| Compound | Space group | Functional | Result |
|---|---|---|---|
| Bi4Te5S | Cm | r2SCAN+rVV10 | hole mass (along b) 0.15 m_e; hole mass (at 20° from the normal to the ab plane) 0.26 m_e; hole mass (at 2° from [10−1]) 0.65 m_e |
| C10H16Cl6 | C2/c | r2SCAN+rVV10 | hole mass (along b) 1.2 m_e; hole mass (along a) 2.1 m_e |
| Ba2SmInS5 | Cmc21 | r2SCAN+rVV10 | hole mass (along b) 0.54 m_e; hole mass (along a) 3.1 m_e; hole mass (along c) 3.3 m_e |
| C20H36NiS8 | P-1 | r2SCAN+rVV10 | hole mass (along a) 2.3 m_e; hole mass (at 14° from [01−1]) 44 m_e |
| Sn5Ni5Nb4 | I-4 | DFT (r2SCAN) | hole mass (in the ab plane) 5.0 m_e; hole mass (along c) 1.1 m_e |
| C14H11N5 | P-1 | r2SCAN+rVV10 | hole mass (at 24° from [1−10]) 2.9 m_e; hole mass (at 23° from the normal to the ab plane) 6.0 m_e; hole mass (at 12° from [110]) 12 m_e |
| C4H6N4O4 | P-1 | r2SCAN+rVV10 | hole mass (at 4° from [01−1]) 1.4 m_e; hole mass (at 18° from a) 3.8 m_e; hole mass (at 20° from [1−1−1]) 12 m_e |
| WIn2NaF8 | C2/m | r2SCAN+U | hole mass (at 3° from the normal to the ab plane) 0.49 m_e; hole mass (at 3° from a) 4.4 m_e; hole mass (along b) 5.0 m_e |